## chlorine-passivated Si(100)-2×1 surface with one chlorine atom on each dimer atom, etch step (*Si)2CCl2 + HCl(g) → (*Si)CHCl2 + *SiCl (HCl breaking the C-Si back bond; once the site has reacted with 1 Cl2; C in place of the reacting Si atom), in-plane cell area of 1.18 nm²
transition-state theory on RPBE//r²SCAN+rVV10 results
remark: r2SCAN+rVV10 missed its lab check on barriers; a lower path may exist; includes the strain of a crowded layer
log10 of the elementary-step rate per free surface site in s⁻¹ from the gas at p = 1 Torr and T = 25 °C: -43.9
log10 of the elementary-step rate per free surface site in s⁻¹ from the gas at p = 1 Torr and T = 250 °C: -23.7
log10 of the elementary-step rate per free surface site in s⁻¹ from the gas at p = 1 Torr and T = 600 °C: -12.9